{"compound": "HfTi₂N₂O(110)", "space_group": "I4mm", "system": "t_film = 8.7 Å", "method": "GGA-PBEsol", "average nearest-neighbor distance [Å]": 2.086, "vertical distance between the film's topmost and bottommost nuclei [Å]": 6.746, "minimum interatomic distance [Å]": 2.027}
{"compound": "TiNb₂MoSi₈", "space_group": "C222", "method": "optB88-vdW", "mean density of states in a window of roughly ±0.4 eV centred on E_F [states/eV per atom]": 0.365}
{"compound": "NbMo2", "space_group": "P-3m1", "system": "(10-10) surface, 13.1 Å film", "method": "GGA-PBEsol", "remark": "doubtful: the cells may differ in a second way, such as a distortion that only some of them made, so their differences needn't come from the stated change", "mean density of states in a window of roughly ±0.2 eV centred on E_F [states/eV per atom]": 0.906}
{"compound": "cuprite-type Ag₂O", "system": "neutral silver-site vacancy, 24-atom supercell, O-rich conditions", "method": "GGA-PBE", "defect formation energy [eV]": 0.60}
{"compound": "Föppl-structure LiO(11-20)", "system": "t_film = 7.9 Å", "method": "PET-OMAD-S (machine-learned potential)", "surface energy γ [J/m²]": 0.99}
{"compound": "In₂BiGaO₆", "space_group": "R3", "method": "WC", "conduction-band effective mass [m0]": 0.54}
{"compound": "Sn₂SiGe₃(010)", "space_group": "Cm", "system": "H-capped slab of thickness 8.4 Å", "method": "HSE06", "calculated VBM–CBM gap [eV]": 1.68}
{"compound": "CrWB2", "space_group": "Amm2", "system": "(010) surface, 6.1 Å film", "method": "LDA", "remark": "doubtful", "average nearest-neighbor distance [Å]": 1.964, "vertical distance between the film's topmost and bottommost nuclei [Å]": 4.556, "minimum interatomic distance [Å]": 1.720}
{"compound": "ordered InP₀.₅Sb₀.₅", "space_group": "R-3m", "method": "PET-OMAD-S (machine-learned potential)", "frequency of the lowest Γ-point optical mode (negative values denote imaginary frequencies) [cm⁻¹]": 71.93}
{"compound": "Li₃N", "space_group": "P6/mmm", "system": "cadmium at the lithium position (6-fold site), on 1 of 24 sublattice sites", "lab value": "undoped Li3N (P6/mmm): band gap = 2.2 eV (300 K)", "method": "LDA", "calculated max. energy gap near E_F [eV]": 0.725, "calculated E_LUMO − E_HOMO [eV]": 0.000}
{"compound": "ordered SnS₀.₅Se₁.₅", "space_group": "Pm", "method": "PBE0@PBE", "calculated VBM–CBM gap [eV]": 1.83}
{"compound": "Th₂Cu(101)", "space_group": "I4/mcm", "system": "t_film = 4.4 Å", "method": "PET-MAD-S 1.6 (machine-learned potential)", "surface energy γ [J/m²]": 1.27}
{"compound": "InGa3As4", "space_group": "P-4m2", "system": "neutral In interstitial, 32-atom cell, from the pure elements", "method": "BLYP", "remark": "doubtful: it includes the strain energy of another functional's geometry", "defect formation energy [eV]": 4.47}
{"compound": "PtNi₂Cu₂Al₅", "space_group": "P3m1", "method": "LDA", "remark": "without LO-TO splitting", "top zone-centre optical mode [cm⁻¹]": 398}
{"compound": "Ti₂HgSn(110)", "space_group": "Pmmm", "system": "t_film = 9.7 Å", "method": "GGA-PBEsol", "E_vac − E_F [eV]": 4.30}
{"compound": "Ga₂AlAsSb₂(11-20)", "space_group": "P3m1", "system": "t_film = 8.5 Å", "method": "GGA-PBEsol", "surface energy γ [J/m²]": 0.56}